{"compound": "HfWSi", "space_group": "#62", "system": "C_Si, 1 in 8", "method": "AM05", "density of states within about 0.4 eV of the Fermi level [states/eV per atom]": 0.411}
{"compound": "L21 NbCo2Al", "system": "Cd_Co, 12.5% Cd", "method": "GAM", "density of states within about 0.4 eV of the Fermi level [states/eV per atom]": 0.495, "spin polarisation near the Fermi level [%]": -11.47, "net spin moment of the cell [μB]": 7.102, "largest spin moment on one atom [μB]": 1.321}
{"compound": "VPt4Pd2", "space_group": "#12", "method": "DFT-PBEsol", "density of states within about 0.4 eV of the Fermi level [states/eV per atom]": 1.010}
{"compound": "ZnRu7Si8", "space_group": "#139", "system": "close pair", "method": "r²SCAN+D3(BJ)", "density of states within about 0.4 eV of the Fermi level [states/eV per atom]": 0.239}
{"compound": "Ti3Ag3S8", "space_group": "#166", "system": "Ti_i×, 28-atom cell", "method": "BLYP", "remark": "doubtful: the cells may differ in a second way, such as a distortion that only some of them made, so their differences needn't come from the stated change", "density of states within about 0.4 eV of the Fermi level [states/eV per atom]": 0.483}
{"compound": "vanadium carbide", "space_group": "#187", "method": "DFT-PBEsol", "density of states within about 0.4 eV of the Fermi level [states/eV per atom]": 0.777, "spin polarisation near the Fermi level [%]": -3.11, "largest spin moment on one atom [μB]": 0.485}
{"compound": "HfCoAl5", "space_group": "P4/mmm", "system": "neutral Co-on-Al antisite (12-fold site), 28-atom cell", "method": "vdW-DF-cx", "density of states within about 0.4 eV of the Fermi level [states/eV per atom]": 0.350}
{"compound": "Ag2SnBiTe4", "space_group": "#10", "system": "W_Bi, 1 in 4", "method": "DFT-r2SCAN", "remark": "doubtful: a missing or small moment may come from starting with too little spin, or none", "density of states within about 0.4 eV of the Fermi level [states/eV per atom]": 0.302}
{"compound": "WMoPd4", "space_group": "#123", "method": "DFT-r2SCAN", "density of states within about 0.4 eV of the Fermi level [states/eV per atom]": 0.720}
{"compound": "TiPd2Au4", "space_group": "C2/m", "system": "Mo substituting for Ti, 1 in 4", "method": "DFT-r2SCAN", "density of states within about 0.4 eV of the Fermi level [states/eV per atom]": 0.457}
{"compound": "RuRh2Al3", "space_group": "P4/mmm", "method": "DFT-HSE06", "density of states within about 0.4 eV of the Fermi level [states/eV per atom]": 0.195}
{"compound": "Bi2Te3-type In2Te3", "space_group": "R-3m", "system": "Si substituting for Te (6-fold site), 1 in 21", "method": "BEEF-vdW", "density of states within about 0.4 eV of the Fermi level [states/eV per atom]": 0.526}